Calculated properties

When hafnium-site lanthanum (site 2 of 2) in orthorhombic HfSnO<sub>4</sub> (hafnium tin oxide) (Pmmm) (1/4 substitution) is calculated with r²SCAN, the a is 3.281 angstrom, the cell length b is 6.878 angstrom, the c-axis length is 6.950 angstrom, the avg. dopant–NN distance (6 neighbors) is 2.315 angstrom and the relative change in mean atomic volume is 5.864 %.
When orthorhombic Fe<sub>2</sub>GeO<sub>5</sub> (Cmcm) is calculated with PBEsol, the bulk elastic modulus is 132 GPa.